First-principles data

We ran one-shot HSE06 on r²SCAN+rVV10 orbitals and geometries on a free-standing (100) film of 6 cation layers cut from antipolar orthorhombic (Pbca) Hf0.5Zr0.5O2 (indexed on a 10.0 × 5.2 × 5.1 Å cell, Hf and Zr in alternate planes, with 2 HF taken up on each face per 27 Å² cell) (remark: not checked against measurements) and found that its surface formation energy (mean of both faces, relative to the crystal and free HF at 0 K) is -0.81 J m-2, its ΔE vs. bulk m-phase (P21/c) and free HF at 0 K is -169.2 meV per cation and its bulk energy difference ΔE, parent phase minus monoclinic (P21/c) phase is 54.8 meV per cation.